{"formula": "SrLaAuIn", "sg": "No. 216", "case": "neutral In monovacancy, simulation box of 32 atoms", "xc": "HSE06", "DOS near EF (about ±0.4 eV) [states/eV per atom]": 0.500}
{"formula": "Ca2Pt7ZnP3", "sg": "I-4m2", "xc": "HSEsol", "DOS near EF (about ±0.4 eV) [states/eV per atom]": 0.236}
{"formula": "Ca2PtGe3", "sg": "No. 191", "case": "Ba-for-Ca substitution (next to 8 Ge and 4 Pt), 1 out of 8", "xc": "HSE06", "DOS near EF (about ±0.4 eV) [states/eV per atom]": 0.216}
{"formula": "Ti5Ni3", "sg": "P4/mmm", "case": "Mn substituting for Ti (14-fold site), 1 in 20", "xc": "r2SCAN", "DOS near EF (about ±0.4 eV) [states/eV per atom]": 0.986}
{"formula": "LaCoIrGe2", "sg": "No. 119", "case": "neutral Co on the Ge site, simulation box of 25 atoms", "xc": "r²SCAN+rVV10", "remark": "doubtful", "DOS near EF (about ±0.4 eV) [states/eV per atom]": 0.571, "spin polarization P close to the Fermi level [%]": -9.69, "cell spin magnetic moment [μB]": 2.425, "largest single-site spin moment (m_max) [μB]": 1.965}
{"formula": "Sr5Al6", "sg": "No. 187", "case": "neutral Sr monovacancy (14-fold site), simulation box of 33 atoms", "xc": "HSE06", "DOS near EF (about ±0.4 eV) [states/eV per atom]": 0.546}
{"formula": "Sr2InAs2", "sg": "No. 9", "case": "neutral H in an interstitial position, simulation box of 30 atoms", "xc": "r2SCAN", "DOS near EF (about ±0.4 eV) [states/eV per atom]": 0.163}
{"formula": "Ca3Au8Sn3", "sg": "No. 2", "xc": "HSE06", "DOS near EF (about ±0.4 eV) [states/eV per atom]": 0.320}
{"formula": "Y4As3Te", "sg": "No. 194", "case": "neutral As monovacancy (site 2 of 2), simulation box of 48 atoms", "xc": "HSE06", "DOS near EF (about ±0.4 eV) [states/eV per atom]": 0.259}
{"formula": "La8SnBi4Te3", "sg": "No. 166", "case": "Mo-for-Bi substitution (site 1 of 2), 1 out of 8", "xc": "LDA", "DOS near EF (about ±0.4 eV) [states/eV per atom]": 0.450}
{"formula": "SrCu2Sn2", "sg": "No. 2", "xc": "r2SCAN", "DOS near EF (about ±0.4 eV) [states/eV per atom]": 0.363}
{"formula": "TaMoRh3Co3", "sg": "P-6m2", "case": "neutral Mo-on-Co antisite, 24-atom cell", "xc": "HSE06", "DOS near EF (about ±0.4 eV) [states/eV per atom]": 0.428, "spin polarization P close to the Fermi level [%]": -18.62, "cell spin magnetic moment [μB]": 13.34, "largest single-site spin moment (m_max) [μB]": 1.956}
{"formula": "La2YPt4Ga3", "sg": "C222", "case": "Pb substituting for Ga (8-fold site), 1 in 9", "xc": "PBEsol", "DOS near EF (about ±0.4 eV) [states/eV per atom]": 0.638}
{"formula": "Zr6CoSi2", "sg": "No. 157", "case": "neutral Si monovacancy, simulation box of 27 atoms", "xc": "OFR2", "DOS near EF (about ±0.4 eV) [states/eV per atom]": 1.101}
{"formula": "YNb2Al4", "sg": "No. 139", "case": "neutral Al on the Nb site, simulation box of 28 atoms", "xc": "optB88-vdW", "remark": "doubtful: the average over energy may be far from the value at the Fermi level itself, and can even change the other way", "DOS near EF (about ±0.4 eV) [states/eV per atom]": 0.602}
{"formula": "MoPt2Cu", "sg": "No. 65", "xc": "AM05", "DOS near EF (about ±0.4 eV) [states/eV per atom]": 0.583}
{"formula": "SrAg3Al2", "sg": "P6/mmm", "case": "La substituting for Sr, 25% La", "xc": "SCAN", "DOS near EF (about ±0.4 eV) [states/eV per atom]": 0.470}
{"formula": "CaRu4Sn6", "sg": "I-42m", "case": "Al substituting for Sn (site 1 of 2), 1 in 18", "xc": "PBEsol", "DOS near EF (about ±0.4 eV) [states/eV per atom]": 0.764}
{"formula": "Sc4RhPd3", "sg": "No. 123", "case": "Ag-for-Pd substitution (next to 6 Pd and 8 Sc), 1 out of 12", "xc": "r²SCAN+rVV10", "DOS near EF (about ±0.4 eV) [states/eV per atom]": 0.615}
{"formula": "Hf5Te4", "sg": "No. 87", "case": "Pt-for-Hf substitution (12-fold site), doped with 10% platinum", "xc": "r²SCAN-L", "DOS near EF (about ±0.4 eV) [states/eV per atom]": 0.577}
{"formula": "La8Si5As", "sg": "No. 82", "case": "neutral Xe in an interstitial position, simulation box of 28 atoms", "xc": "PBEsol", "DOS near EF (about ±0.4 eV) [states/eV per atom]": 0.720}
{"formula": "NbSn5", "sg": "No. 51", "case": "Ti-for-Nb substitution, 1 out of 4", "xc": "HSE06", "DOS near EF (about ±0.4 eV) [states/eV per atom]": 0.371}
{"formula": "Mo2IrCo", "sg": "No. 123", "case": "Mn-for-Co substitution, 1 out of 8", "xc": "PBEsol", "DOS near EF (about ±0.4 eV) [states/eV per atom]": 0.797}
{"formula": "CaNb6Sn6", "sg": "P6/mmm", "xc": "PBEsol", "DOS near EF (about ±0.4 eV) [states/eV per atom]": 0.540}
{"formula": "Ta2PdSe6", "sg": "C2/m", "case": "S substituting for Se (site 2 of 3), 1 in 18", "xc": "HSE06+D3(BJ)", "DOS near EF (about ±0.4 eV) [states/eV per atom]": 0.111}
{"formula": "Ir4InSe8", "sg": "I-4m2", "xc": "r²SCAN+SOC", "DOS near EF (about ±0.4 eV) [states/eV per atom]": 0.443}
{"formula": "germanium monosulfide (GeS)", "sg": "No. 38", "case": "neutral H in an interstitial position, simulation box of 24 atoms", "xc": "r²SCAN+rVV10", "DOS near EF (about ±0.4 eV) [states/eV per atom]": 0.143}
{"formula": "HfNi7As2", "sg": "No. 139", "case": "neutral As monovacancy, simulation box of 50 atoms", "xc": "r2SCAN", "DOS near EF (about ±0.4 eV) [states/eV per atom]": 0.447}
{"formula": "D011 nickel trialuminide", "case": "Hg-for-Al substitution (3-fold site), 1 out of 24", "xc": "r²SCAN+SOC", "DOS near EF (about ±0.4 eV) [states/eV per atom]": 0.282}
{"formula": "HfPt2Si2", "sg": "No. 139", "xc": "MS1", "DOS near EF (about ±0.4 eV) [states/eV per atom]": 0.517}
{"formula": "Al5P4Sb", "sg": "No. 12", "xc": "r2SCAN", "DOS near EF (about ±0.4 eV) [states/eV per atom]": 0.216}
{"formula": "Zr4NiSn", "sg": "No. 124", "xc": "r2SCAN", "DOS near EF (about ±0.4 eV) [states/eV per atom]": 1.105}